Calculated properties

PBEsol gives SnGaCu₂Sr (Imm2) (remark: without LO-TO splitting) an ω_max(Γ) of 212 1/cm. HSE06 gives Nb₂Ba₂O₇ (C2/m) (remark: without LO-TO splitting) an ω_max(Γ) of 911 1/cm. r2SCAN predicts that Ca2HgF6 (Immm) (+1.2% biaxial strain in the (001) plane) (remark: without LO-TO splitting) has an ω_max(Γ) of 371 1/cm. LDA gives γ-TiAl (P4/mmm) (remark: without LO-TO splitting) an ω_max(Γ) of 319 1/cm.